DFT results

According to r2SCAN on r2SCAN+rVV10 geometries, a surface Mo atom (bonded to 10 Mo, and to B of the adsorbate; level with the adsorbate-free surface's top heavy atom) beside the adsorbed product of the step BCl3 → BCl2* + Cl* on bare Mo(110) (coverage 0.89 per nm²) (remark: the product may have lower forms) has an atoms-in-molecules (AIM) charge on Mo in the ground state of 0.12 e and a final-state partial charge on Mo from Bader analysis, including the charge of the core hole of -0.36 e.